1. ScAgCd2 (space group Fm-3m), +0.8% biaxial strain in the (111) plane: SevenNet-l3i5 (machine-learned potential) (remark: without LO-TO splitting) top optical phonon 161 cm-1